DFT results

Compound  Space group  System  Theory  Distance from the As atom to its nearest neighbour, Ga (charge +1) [Å]  Distance from the As atom to its nearest neighbour, Ga (charge 0) [Å]  Distance from the As atom to its nearest neighbour, Ga (charge -1) [Å]
GaAlSb2  P-4m2  interstitial As, an ordered alloy  r²SCAN+rVV10  2.36  2.42  2.39